- non-crystalline Ta3N5, reaction Ta-N + H2 → Ta-H + H-N of one molecule with one Ta-N bond, for one 2.2 Å bond chosen for a low-energy transition state, attacked Ta bonded to 6 N, leaving N bonded to 4 Ta at 96°, 98° and 160° to that bond: transition-state theory on r²SCAN+rVV10 (remark: not checked against measurements; a learned potential made the glass; the attacked bond doesn't fully break; no tunnelling or back reaction) decadic logarithm of the kinetic prefactor in s⁻¹ with the zero-point vibrational term at 25 °C 13.1, decadic logarithm of the kinetic prefactor in s⁻¹ with the zero-point vibrational term at 400 °C 12.8, decadic logarithm of the kinetic prefactor in s⁻¹ with the zero-point vibrational term at 900 °C 12.6
- gaseous PI3, name: phosphorus triiodide: binary-encounter-Bethe (BEB) theory on G0W0 levels//ωB97X-D3(BJ) (remark: this method missed its lab check) σ_max (total electron-impact ionization) 20.7 Å²
- Co migration along the Σ5 (210)[001] symmetric tilt grain boundary in fcc Ir: DFT-PBEsol (remark: the same calculation in r2SCAN missed its lab check) energy penalty for substitutional occupancy by Co relative to its most stable state there 0.00 eV, relative stability of the Co_Ir–V_Ir pair (energy above the most stable Co state there) 1.38 eV, ΔE_int for Co (interstitial or interstitialcy, relative to the most stable Co state there) 0.52 eV
- cubic Ni3Si (No. 221), Ir substitutional on Ni, Δμ_i ≤ 0 and vacancy E_f ≥ 0 as the only bounds on the rich limits, no limits from other compounds: DFT (r2SCAN) (remark: not checked against measurements) solution energy of Ir under Ni-rich conditions, relative to bulk Ir 0.36 eV, solution energy of Ir under Si-rich conditions, relative to bulk Ir -0.22 eV
- Si_ad on free-standing ML WSi2N4: dielectric-dependent range-separated hybrid r²SCAN favoured charge state q for E_F in the middle of the gap 0.00 e, highest thermodynamically stable charge state 1 e, lower limit of the stable charge-state range -1 e
- Mg_i in amorphous CaMgSi2O6, q = +1, E_F = E_g/2 above the VBM, average of the lowest-energy sites of all cells: DD-PBE0 on r²SCAN geometries (remark: not checked against measurements; a learned potential made the glass; charge or spin leaves the guest in some cells; an electronic state is unsure) insertion energy relative to an isolated Mg atom -2.37 eV
- zinc blende GaN co-doped with 8.33% Li and 8.33% Ta on the cation sites, σ = 0, single SQS configuration, Ga40Li4Ta4N48: r²SCAN+rVV10 average effective coordination number of Ga 3.9, mean Ga bond length 1.943 Å, average effective coordination number of Ta 3.9, mean Ta bond length 1.939 Å, average effective coordination number of Li 3.8, mean Li bond length 2.026 Å
- hydrogen interstitial defect in a-In-W-O, In/W = 14/1: HSE06 (relaxed in HSE06) (remark: a learned potential made the glass; not checked against measurements; leaves out levels buried in the valence band; some of its traps are shallow in r2SCAN, and may ionise in a larger cell) SD of the filled KS defect eigenvalue over sites, q = -1, OH plus trapped electron pair 0.26 eV
- a-InGaO (In:Ga = 1:5), O atom (bonded to 3 Ga; 3.83 Å from the defect) at an O vacancy (charge +2; the missing O was bonded to 1 In and 2 Ga; nearest metals Ga at 1.9 Å, In at 2.2 Å, Ga at 2.3 Å, Ga at 3.2 Å and Ga at 3.3 Å): HSE06 on r²SCAN geometries (remark: such values missed their lab check; a learned potential made the glass) NQCC C_Q for ¹⁷O 6.87 MHz
- cassiterite (SnO2), S substitutional on O, net magnetization 0 μB (q = +6), 1 μB (q = +5), metastable geometry for q = +5: HISS (remark: it has rearranged away from the named sites; one charge is never the lowest (negative U); the same atoms are lower as another defect; an unsure charge correction) generalised configuration coordinate offset ΔQ between the +6 and +5 charge states 6.37 amu^½ Å, ΔR_max between charge states +6 and +5 0.64 Å
- hexagonal Ta2AlC (No. 194), vacancy-mediated Ir diffusion, substitutional on the Al site, paired with V_Al: optB86b-vdW on r²SCAN geometries (remark: not checked against measurements; activation energies built on it missed their lab check) migration energy in the (001) plane 0.82 eV, highest saddle-point energy for solute jumps, relative to the most stable solute–vacancy pair 0.82 eV
- hexagonal GaN, complex formed by a Fe substitutional on Ga and a Ga vacancy defect, M_tot = 2 μ_B at q = 0, M_tot = 3 μ_B at q = -1: DFT (r2SCAN) (remark: the spin is unsure; may be a broken-symmetry spin state; from an extrapolated curve; such barriers missed their lab check, and real ones can be far lower) classical electron trapping barrier from configuration-coordinate potential energy curves, defect charge 0 before capture 1.00 eV
- AbC CbA-stacked ZrSSe/SnSe2 heterobilayer with ZrSSe on top, ordered Se-Zr-S from the bottom, stacking listed bottom to top, anions in uppercase, layers strained to a common in-plane lattice constant: DFT (LDA) (remark: not checked against measurements) stacking energy with respect to AbC AcB 59.49 meV per unit cell, interlayer distance between facing atomic planes 3.501 Å, electrostatic potential of the top vacuum region relative to the bottom one -38.3 mV
- third intermediate in the aqueous cleavage of the Si-N bond of Si(NH2)2(OH)-NH2 (a cluster model of silicon nitride) by H3PO4 with H3O⁺, 3 further explicit waters, etchant at 1 mol/L, its parts already together, associative path; at this point: adduct: B3LYP-D4/C-PCM length of the Si–N bond to the leaving group 1.948 Å
- Ta4N3 (I4/mmm), Cd on N's site, vacancy-ordered rock-salt structure, the lowest of the inequivalent sites: DFT (r2SCAN) (remark: not checked against measurements; the ideal crystal is unstable in this method) dissolution energy of Cd with bulk Cd and N2 as reference states 9.94 eV
- baddeleyite-type HfO2, complex formed by a Sc substitutional on Hf and Cu in an interstitial position, charge -1, spin 1/2, about C1 symmetry, nucleus: Hf with 7 O at 2.08 to 2.26 Å and 1 Cu at 2.68 Å, 2.68 Å from the atom with the most spin: r²SCAN on HSE06 geometries (remark: hardly checked against measurements for such a metal; this charge is never the stable one; the orbital term is left out, and may be large; the isotropic part lacks core polarization) isotropic component of the ¹⁷⁷Hf hyperfine tensor -5.80 MHz, ¹⁷⁷Hf anisotropic hyperfine parameter b (A∥ = a + 2b) 3.22 MHz
- reaction Ti(CH3)Cp2* → Ti(CH3)(Cp)* + (Cp)* on N/Ti-terminated TiN(100): rev-vdW-DF2 Ti-C bond length in the transition state (breaking bond) 3.02 Å, magnitude of the TS imaginary frequency with the slab atoms held fixed 101 cm-1, net adsorbate charge at the transition state from Bader analysis -0.41 e, ZPE correction to the forward barrier -0.01 eV
- cyclo[CH2CH2CH2CH2CH2] adsorbed on Si-terminated Mo5Si3(110): r²SCAN+rVV10//rev-vdW-DF2 (remark: the same calculation in rev-vdW-DF2 missed its lab check on binding energies) ΔG_ads (harmonic approximation, 200 °C, 10 Pa) 0.66 eV, ΔG_ads (harmonic approximation, 300 °C, 10 Pa) 0.89 eV, ΔG_ads (harmonic approximation, 400 °C, 10 Pa) 1.12 eV
- TiSi2 (Cmcm), Ag on Ti's site, rich limits set by the pure elements or spontaneous vacancies, ignoring other compounds: optB86b-vdW on r²SCAN geometries (remark: not checked against measurements) solution energy of Ag under Ti-rich conditions, relative to bulk Ag 4.43 eV, solution energy of Ag under Si-rich conditions, relative to bulk Ag 2.73 eV
- reaction Ni(CH2CHCH2)(Cp)* → Ni(Cp)* + CH2CHCH2* on Si-terminated NiSi2(111) precovered with 15.6 Ni per nm², simulation cell of 1.15 nm² in the surface plane: r²SCAN+rVV10//rev-vdW-DF2 (remark: the same calculation in rev-vdW-DF2 missed its lab check on clean surfaces' barriers; DFT didn't follow the whole path; it binds differently on the clean surface) E_TS(covered) − E_TS(clean), both relative to the gas phase -0.50 eV
- zinc-blende SiGe, complex formed by a Ge vacancy defect and O in an interstitial position, ordered alloy, total magnetic moment 1 μB for q = -1 and 0 μB for q = -2: hybrid DFT (HSE06) (remark: the same atoms are lower as another defect; such barriers missed their lab check, and real ones can be far lower) classical electron trapping barrier from configuration-coordinate potential energy curves, defect charge -1 before capture 0.02 eV, Marcus barrier for electron capture in charge state -1 0.02 eV, Marcus barrier for hole capture in charge state -2 0.74 eV
- reaction Ni(CH2CHCH2)(Cp)* → Ni(CH2CHCH)(Cp)* + H* on Al-terminated NiAl(100): r²SCAN+rVV10//rev-vdW-DF2 (remark: the same calculation in rev-vdW-DF2 missed its lab check; the barrier may be too low, as DFT didn't follow the whole path) energy barrier for the surface reaction from the adsorbed initial state 0.88 eV, E_a,app (from the gas-phase reactant) -3.00 eV
- Mg-doped polar orthorhombic (Pca2_1) Hf0.5Zr0.5O2 with Mg on 3.12% of cation sites, compensating vacancies on 1.56% and uncompensated vacancies on 1.56% of the O sites, zero stress, one Zr16Hf15MgO62 SQS supercell, coherent switching path through the t-phase: DFT (LDA) (remark: not checked against measurements) polarisation switching barrier 47.6 meV per formula unit, energy of the switched state relative to the initial state, with the dopant sites unchanged 13.9 meV per formula unit, P_s = ΔP/2 along the c axis 52.6 μC/cm2
- reaction MoCp2Cl2* → MoCpCl2* + (Cp)* on Mo(110) precovered with 11.4 H per nm², simulation cell of 1.75 nm² in the surface plane: rev-vdW-DF2 (remark: this method missed its lab check on clean surfaces' barriers; an adsorbed state may be short-lived; DFT didn't follow the whole path) energy barrier for the surface reaction from the adsorbed initial state 1.31 eV